We ran r2SCAN meta-GGA on a Ga atom (bonded to 4 O; 3.49 Å from the defect) at an O vacancy (charge +2; the missing O was bonded to 1 In and 2 Ga; nearest metals Ga at 2.0 Å, In at 2.0 Å, Ga at 3.0 Å, Ga at 3.1 Å and Ga at 3.5 Å) in amorphous oxide with a metal composition of In:Ga:Zn = 2:3:1 (remark: not checked against measurements; a learned potential made the glass; without the cell's charged background, about 0.2 eV higher per unit of positive charge; with the core hole its sign may differ) and found that its initial-state Ga 1s binding-energy shift (relative to its element's mean in the defect-free film) is 0.17 eV and its initial-state Ga 1s binding-energy shift (relative to the same atom without the defect) is -0.16 eV.
We ran r2SCAN meta-GGA on a Ga atom (bonded to 4 O; 3.87 Å from the defect) at interstitial H (charge -1; as a hydroxyl; nearest metals Ga at 2.4 Å, In at 2.5 Å, In at 2.8 Å, In at 3.0 Å and In at 3.6 Å) in amorphous In-Ga-Zn oxide (In:Ga:Zn = 3:2:1) (remark: not checked against measurements; a learned potential made the glass; it may ionize in a larger cell; metals trap two of the electrons, and in HSE06 such forms are almost never as stable as charge +1; without the cell's charged background, about 0.2 eV higher per unit of positive charge; with the core hole its sign may differ) and found that its initial-state Ga 1s binding-energy shift (relative to its element's mean in the defect-free film) is 0.05 eV and its initial-state Ga 1s binding-energy shift (relative to the same atom without the defect) is 0.10 eV.
We ran r2SCAN meta-GGA on a Ga atom (neighbours O at 1.86, 1.89, 1.93, 2.00 and 2.01 Å; nearest metal Ga at 2.76 Å; 3.6 Å from the defect) at an O vacancy (charge +2; the missing O was bonded to 3 Ga; nearest metals Ga at 1.6 Å, Ga at 2.0 Å, Ga at 2.1 Å, Ga at 3.6 Å and Ga at 3.6 Å) in am-Ga2O3 (remark: not checked against measurements; a learned potential made the glass; includes a lasting rearrangement of the glass; without the cell's charged background, about 0.2 eV higher per unit of positive charge; with the core hole its sign may differ) and found that its initial-state Ga 1s binding-energy shift (relative to its element's mean in the defect-free film) is 0.12 eV and its initial-state Ga 1s binding-energy shift (relative to the same atom without the defect) is 0.38 eV.
We ran r2SCAN meta-GGA on a Ga atom (with a share of the trapped electrons; neighbours O at 1.84, 1.91 and 1.97 Å; nearest metal Ga at 2.48 Å; 2.69 Å from the defect) at interstitial H (charge -1; as a hydroxyl; nearest metals Ga at 2.4 Å, Ga at 2.5 Å, Ga at 2.5 Å, Ga at 2.7 Å and Ga at 2.9 Å) in amorphous Ga-Zn oxide (Ga:Zn = 5:1) (remark: not checked against measurements; a learned potential made the glass; metals trap two of the electrons; includes a lasting rearrangement of the glass; without the cell's charged background, about 0.2 eV higher per unit of positive charge; with the core hole its sign may differ) and found that its initial-state Ga 1s binding-energy shift (relative to its element's mean in the defect-free film) is 0.10 eV and its initial-state Ga 1s binding-energy shift (relative to the same atom without the defect) is 0.34 eV.